DFT results

r2SCAN gives Sr5Ga2 in C2/c a log moment slope with log volume of 0.54 and a hydrostatic bulk modulus of 19.4 GPa.

r2SCAN gives Ca2MnPt4Si3 in P-4m2 a log moment slope with log volume of 0.54 and a hydrostatic bulk modulus of 128 GPa.